Computed values

With DFT-r2SCAN, we obtain for MnCuZn$_{2}$ in P4/mmm a bulk resistivity times mean free path along the axis where the product is largest of 11.6 ×10⁻¹⁶ Ω m².
Calculations on Ti$_{5}$MoNi$_{4}$ in P4/mmm with DFT-r2SCAN yield a bulk resistivity times mean free path along the axis where the product is largest of 20.4 ×10⁻¹⁶ Ω m².
Calculations on Ca$_{6}$In$_{5}$Ga in Cmmm with DFT-r2SCAN yield a bulk resistivity times mean free path along the axis where the product is largest of 15.1 ×10⁻¹⁶ Ω m².
With DFT-r2SCAN, we obtain for RbHg$_{2}$ in Imma a bulk resistivity times mean free path along the axis where the product is largest of 28.0 ×10⁻¹⁶ Ω m².
With r2SCAN+rVV10, we obtain for Y$_{2}$Se in Cmcm a bulk resistivity times mean free path along the axis where the product is largest of 34.4 ×10⁻¹⁶ Ω m².
With DFT-r2SCAN, we obtain for WRu$_{2}$Ir in Ama2 a bulk resistivity times mean free path along the axis where the product is largest of 11.9 ×10⁻¹⁶ Ω m².
With r2SCAN+rVV10, we obtain for Y6BiP2Te3 in C2/m a bulk resistivity times mean free path along the axis where the product is largest of 67.5 ×10⁻¹⁶ Ω m².
Calculations on LiY4ZnAl2 in R-3m with DFT-r2SCAN yield a bulk resistivity times mean free path along the axis where the product is largest of 24.1 ×10⁻¹⁶ Ω m².
Calculations on WCrP$_{2}$ in Pmc2$_{1}$ with DFT-r2SCAN yield a bulk resistivity times mean free path along the axis where the product is largest of 34.4 ×10⁻¹⁶ Ω m².
With DFT-r2SCAN, we obtain for Ho$_{2}$NiSn$_{6}$ in Cmmm a bulk resistivity times mean free path along the axis where the product is largest of 52.2 ×10⁻¹⁶ Ω m².
With DFT-r2SCAN, we obtain for ordered Hf$_{1.5}$Zr$_{0.5}$Co in Fmm2 a bulk resistivity times mean free path along the axis where the product is largest of 21.6 ×10⁻¹⁶ Ω m².
With DFT-r2SCAN, we obtain for SrNiCu$_{2}$ in R-3m a bulk resistivity times mean free path along the axis where the product is largest of 30.2 ×10⁻¹⁶ Ω m².
With DFT-r2SCAN, we obtain for YNi$_{6}$Zn$_{6}$ in Immm a bulk resistivity times mean free path along the axis where the product is largest of 23.8 ×10⁻¹⁶ Ω m².
Calculations on Cr$_{3}$MnIr$_{12}$ in P4/mmm with DFT-r2SCAN yield a bulk resistivity times mean free path along the axis where the product is largest of 11.1 ×10⁻¹⁶ Ω m² and a transport spin polarisation of 16 %.
Calculations on NaCu6Se4 in R-3m with DFT-r2SCAN yield a bulk resistivity times mean free path along the axis where the product is largest of 336 ×10⁻¹⁶ Ω m².
With DFT-r2SCAN, we obtain for BaCa2Zn in P4mm a bulk resistivity times mean free path along the axis where the product is largest of 39.7 ×10⁻¹⁶ Ω m² and a transport spin polarisation of 18 %.
With DFT-r2SCAN, we obtain for Ni$_{4}$Zn$_{5}$ in I4/mmm a bulk resistivity times mean free path along the axis where the product is largest of 12.4 ×10⁻¹⁶ Ω m².
Calculations on ErFe2B2 in I4/mmm with DFT-r2SCAN yield a bulk resistivity times mean free path along the axis where the product is largest of 16.7 ×10⁻¹⁶ Ω m² and a transport spin polarisation of 62 %.
Calculations on Y8InSb3Te4 in R-3m with r2SCAN+rVV10 yield a bulk resistivity times mean free path along the axis where the product is largest of 31.2 ×10⁻¹⁶ Ω m².
With DFT-r2SCAN, we obtain for Ca$_{2}$Co$_{3}$Ir$_{2}$B$_{4}$ in Fmmm a bulk resistivity times mean free path along the axis where the product is largest of 21.5 ×10⁻¹⁶ Ω m².
With DFT-r2SCAN, we obtain for Sr$_{2}$Ru$_{2}$BP$_{2}$ in C2/m a bulk resistivity times mean free path along the axis where the product is largest of 121 ×10⁻¹⁶ Ω m².
With DFT-r2SCAN, we obtain for SrMgInSn2 in I-4m2 a bulk resistivity times mean free path along the axis where the product is largest of 34.3 ×10⁻¹⁶ Ω m².
Calculations on CaLaMg in I4mm with DFT-r2SCAN yield a bulk resistivity times mean free path along the axis where the product is largest of 53.4 ×10⁻¹⁶ Ω m².
With DFT-r2SCAN, we obtain for Y$_{2}$InAl$_{2}$ in Cmmm a bulk resistivity times mean free path along the axis where the product is largest of 23.9 ×10⁻¹⁶ Ω m².